{"compound": "Cl_O defect in a-In-Ga-Zn-O with a cation ratio of In:Ga:Zn = 3:1:1", "system": "O site originally coordinated by three In atoms at 2.06, 2.06 and 2.17 Å", "method": "DD-PBE0", "remark": "a learned potential made the glass; not checked against measurements; one site in one model", "energy of reaction of ½Cl2 with the oxygen vacancy of charge 0 to give a filled site of charge +1 (Fermi level at the bottom of the conduction band, negative if energetically favourable) [eV]": -1.46}
{"compound": "amorphous InGaZnO4 (quenching rate = 270 K/ps) with one O atom replaced by Cl", "system": "O site originally coordinated by Ga (1.84 Å), two Zn (2.05 and 2.18 Å) and In (2.14 Å)", "method": "HISS", "remark": "a learned potential made the glass; not checked against measurements; one site in one model; includes a lasting rearrangement of the glass", "energy of reaction of ½Cl2 with the oxygen vacancy of charge 0 to give a filled site of charge +1 (Fermi level at the bottom of the conduction band, negative if energetically favourable) [eV]": -1.73, "energy of reaction of ½Cl2 with the oxygen vacancy of charge +2 to give a filled site of charge +1 (Fermi level at the bottom of the conduction band, negative if energetically favourable) [eV]": -3.46}
{"compound": "Cl dopant at the O site of amorphous Ga-Zn-O with cation ratio Ga:Zn = 2:1", "system": "site-averaged", "method": "HSE06 (relaxed in HSE06)", "remark": "a learned potential made the glass; not checked against measurements", "energy of reaction of ½Cl2 with the oxygen vacancy of charge 0 to give a filled site of charge +1 (Fermi level at the bottom of the conduction band, negative if energetically favourable) [eV]": -1.36, "energy of reaction of ½Cl2 with the oxygen vacancy of charge +2 to give a filled site of charge +1 (Fermi level at the bottom of the conduction band, negative if energetically favourable) [eV]": -2.42}
{"compound": "N on O's site in amorphous Ga-Zn oxide (Ga:Zn = 1:2)", "system": "at an O site originally bonded to Ga at 1.77 Å, Zn at 1.90 Å, Zn at 1.96 Å", "method": "HSE06", "remark": "a learned potential made the glass; not checked against measurements, and a related check on crystals missed; one site in one model", "energy of reaction of ½N2 with the oxygen vacancy of charge 0 to give a filled site of charge -1 (Fermi level at the bottom of the conduction band, negative if energetically favourable) [eV]": 0.54, "energy of reaction of ½N2 with the oxygen vacancy of charge +2 to give a filled site of charge -1 (Fermi level at the bottom of the conduction band, negative if energetically favourable) [eV]": -1.04}